## monoclinic BiSb$_{3}$Se$_{6}$ in Pm, monoclinic
HSE06+D3(BJ) results
computed smallest valence-to-conduction band gap at the same k-point: 0.208 eV

## monoclinic K$_{2}$CN$_{2}$ in C2/m, monoclinic
DFT-HSE06 results
computed smallest valence-to-conduction band gap at the same k-point: 4.468 eV

## rhombohedral YScIn$_{2}$N$_{4}$ in R3m, rhombohedral, -1% uniaxial strain along [0001]
DFT-r2SCAN results
computed smallest valence-to-conduction band gap at the same k-point: 1.883 eV

## tetragonal Li$_{2}$InI$_{3}$ in P$\bar{4}$m2, tetragonal, at 4 GPa
DFT-HSE06 results
computed smallest valence-to-conduction band gap at the same k-point: 3.558 eV